Computed values

Calculations on an inhibitor layer of benzoic acid (bound by PhCOOH + OH* → C7H5O2* + H2O) on amorphous HfO2 surface with an OH density of 6.7 nm⁻² (supercell area 1.19 nm², surface density 0.8 molecules per nm²) with r2SCAN+rVV10 (remark: one patch of a glass that a learned potential made) yield a mean d_O-Hf at the adsorbate-surface interface of 2.29 Å, a mean d_C-Hf at the adsorbate-surface interface of 2.65 Å, a mean Bader (QTAIM) charge of a molecule's largest adsorbed fragment of -0.75 e and a supercell dipole moment change from the uninhibited surface, positive when the positive end points to the vacuum of 0.27 e Å.